Within PET-OMat-S (machine-learned potential), Mn-site Cr (Cr_Mn) in CsCl-type MnPd (1/16 substitution) is found to have a substitution energy of 0.85 eV.
In-site Be (Be_In) in antiperovskite Sc3InN (1/8 substitution) was studied in HSE06 (remark: doubtful: it includes the strain energy of another functional's geometry), where its substitution energy equals 1.51 eV.
Within rVV10, Sc-site Zr (Zr_Sc) in ScBr2I (C2/m) (1/8 substitution) is found to have a substitution energy of 1.71 eV.
Within SOGGA, S-site Cl (Cl_S) (site 1 of 2) in Pt2S2SeTe (P2_1/m) (1/8 substitution) (remark: doubtful: it includes the strain energy of another functional's geometry) is found to have a substitution energy of 0.39 eV.
Sr-site Ca (Ca_Sr) in tetragonal SrCuO2 (1/8 substitution) was studied in PBEsol, where its substitution energy equals -0.16 eV.
Te-site As (As_Te) in Fr2ZnTe2 (C2/c) (1/12 substitution) was studied in N12, where its substitution energy equals 1.99 eV.
Within HSE06, S-site N (N_S) (site 3 of 4) in Ti2Sn2S5Se3 (Cm) (1/10 substitution) (remark: doubtful: it includes the strain energy of another functional's geometry) is found to have a substitution energy of 2.38 eV.
Fe substituting for Ni (6-fold site) in HfNiAl (P-62m) (1 in 9) was studied in r2SCAN, where its substitution energy equals 1.56 eV.
Ti substituting for V in scheelite-type ScVO4 (I41/a) (1 in 8) was studied in r2SCAN, where its substitution energy equals 0.55 eV.
In substituting for Al in Y2Cu4AlGe3 (P-4m2) (1 in 4) was studied in vdW-DF (remark: doubtful: it includes the strain energy of another functional's geometry), where its substitution energy equals 0.98 eV.
Hg substituting for Ga in LaPdGa (P-6m2) (1 in 12) was studied in SevenNet-0 (machine-learned potential), where its substitution energy equals 0.52 eV.
Within PBEsol, Ga substituting for Ge in ZrPtGe (P63mc) (1 in 12) is found to have a substitution energy of -0.12 eV.
Mo-site Se (Se_Mo) in molybdenum diphosphide (Cmc2_1) (1/12 substitution) was studied in PBEsol, where its substitution energy equals 4.40 eV.
Within PET-OMat-S (machine-learned potential), Bi-site Pb (Pb_Bi) in Zr6RhBi2 (P-62m) (1/6 substitution) is found to have a substitution energy of 0.25 eV.
Ag substituting for In (site 1 of 3) in In5Sn3 (P4/mmm) (1 in 20) was studied in PBEsol, where its substitution energy equals 0.24 eV.
Within r2SCAN+D3(BJ), Sn-site Ti (Ti_Sn) in HfSnPtS6 (P3m1) (1/4 substitution) is found to have a substitution energy of -2.38 eV.
Zr substituting for Sc (site 2 of 3) in Y2Sc3AlN6 (C2) (1 in 12) was studied in PET-OMAD-S (machine-learned potential), where its substitution energy equals -0.26 eV.
N-site S (S_N) (next to 3 Hf, 1 Sc and 2 Zr) in ScHf2ZrN4 (P2/m) (1/16 substitution) was studied in LDA (remark: doubtful: it includes the strain energy of another functional's geometry), where its substitution energy equals 3.13 eV.
Pt-site Al (Al_Pt) (next to 5 Ag and 3 Pt) in Sr2Pt5Ag5 (Pmmm) (1/10 substitution) was studied in HSE06 (remark: doubtful: it includes the strain energy of another functional's geometry), where its substitution energy equals -0.85 eV.
Rh-site Pd (Pd_Rh) in RhPt2 (I4/mmm) (1/9 substitution) was studied in HSE06, where its substitution energy equals 0.08 eV.
Within r2SCAN, Ti-site Hf (Hf_Ti) in Ti8Co2PdSb4 (C2) (1/16 substitution) is found to have a substitution energy of 0.09 eV.
Within r2SCAN, Si-site In (In_Si) in Co2AlSi2 (P-3m1) (1/18 substitution) is found to have a substitution energy of 1.85 eV.
Within PBEsol, Al-site Zn (Zn_Al) (site 3 of 3) in Ag3InAl2Se6 (I-4) (1/4 substitution) is found to have a substitution energy of 1.34 eV.
Cu-site Au (Au_Cu) in LaCu4Ga (F-43m) (1/16 substitution) was studied in r2SCAN+rVV10, where its substitution energy equals -0.49 eV.
Al-site Ge (Ge_Al) in In3AlAsSb3 (Pmm2) (1/4 substitution) was studied in AM05 (remark: doubtful: it includes the strain energy of another functional's geometry), where its substitution energy equals 0.82 eV.
Sr-site Lu (Lu_Sr) in K2NiF4-type Sr2VO4 (1/10 substitution) was studied in PBEsol, where its substitution energy equals -0.65 eV.
Ni-site Pt (Pt_Ni) in Y2NiZn (Fm-3m) (1/8 substitution) was studied in r2SCAN, where its substitution energy equals -2.07 eV.
Hg-site Tl (Tl_Hg) in AgHg2BS4 (Pmn2_1) (1/8 substitution) was studied in SCAN+rVV10 (remark: doubtful: it includes the strain energy of another functional's geometry), where its substitution energy equals 0.48 eV.
As-site Te (Te_As) (next to 3 Al and 1 In) in In4Al3As7 (Imm2) (1/14 substitution) was studied in r2SCAN (remark: doubtful), where its substitution energy equals 1.09 eV.
Within rev-vdW-DF2, Ga-site Sn (Sn_Ga) (12-fold site) in ScPt2Ga7 (Fmmm) (1/21 substitution) (remark: doubtful: it includes the strain energy of another functional's geometry) is found to have a substitution energy of 0.60 eV.
Within PBEsol, C-site Si (Si_C) (next to 3 Nb and 3 Zr) in ZrNb3C4 (R-3m) (1/16 substitution) is found to have a substitution energy of 3.03 eV.
Sc-site Cd (Cd_Sc) in Sc2In2GaN5 (Immm) (1/6 substitution) was studied in SevenNet-l3i5 (machine-learned potential), where its substitution energy equals 5.23 eV.